## HfAgZn [P-6m2]
DFT (LDA) results
volume per atom: 16.4 Å³ per atom